First-principles data

r²SCAN+rVV10//rev-vdW-DF2 gives the reaction Ru(PF3)2* → Ru(PF3)* + PF3* on Ru(0001) (remark: the same calculation in rev-vdW-DF2 missed its lab check; an earlier saddle may be higher) a forward activation barrier from the adsorbed reactant of 0.47 eV.